| crystal | space group | system | functional | result |
|---|---|---|---|---|
| orthorhombic Mn₂Ir₅Rh₅ | Pmmm | sheared by +4.5% between the [010] and [100] axes | PBEsol | average nearest-neighbor distance 2.615 Å; smallest first-neighbour distance of manganese 2.615 Å; distance from Mn to its farthest first-shell neighbor 2.735 Å |
| AmOBr (americium(III) oxybromide) | - | two-dimensional structure, +2.25% equibiaxial in-plane strain | PBEsol | average nearest-neighbor distance 2.598 Å; separation of the outermost nuclei along the surface normal 5.495 Å; smallest first-neighbour distance of oxygen 2.293 Å; distance from O to its farthest first-shell neighbor 2.293 Å |
| trigonal Zr₃TaGa₂ | P3̄m1 | at the lattice parameters of Zr₃TaSn₂ | r2SCAN | average nearest-neighbor distance 2.908 Å; mean distance d_avg of the 11 nearest atoms from the Ga site 3.093 Å |
| orthorhombic TiGeO₄ | Cmmm | at the lattice parameters of ZrGeO₄ | PBEsol | average nearest-neighbor distance 1.984 Å; mean distance d_avg of the 6 nearest atoms from the Ti site 2.020 Å |
| orthorhombic TiFe₂B₄ | Immm | at the lattice parameters of TiIr₂B₄ | PBEsol | average nearest-neighbor distance 1.998 Å; mean distance d_avg of the 7 nearest atoms from the Fe site 2.263 Å |
| rhombohedral Sc₄AuAg₂Al | R3̄m | at the lattice parameters of Sc₄AuAg₂In | r2SCAN | average nearest-neighbor distance 2.916 Å; mean distance d_avg of the 14 nearest atoms from the Al site 3.155 Å |
| monoclinic TiPt₂Se₆ | C2/m | at the lattice parameters of SnPt₂Se₆ | r2SCAN+D3(BJ) | average nearest-neighbor distance 2.537 Å; mean distance d_avg of the 6 nearest atoms from the Ti site 2.595 Å |
| triclinic Cu₄ZnCdSi₂S₄Se₄ | P1 | +1% strain along the [010] axis, no transverse cell relaxation | r2SCAN | average nearest-neighbor distance 2.265 Å; smallest first-neighbour distance of sulfur 2.142 Å; distance from S to its farthest first-shell neighbor 2.549 Å |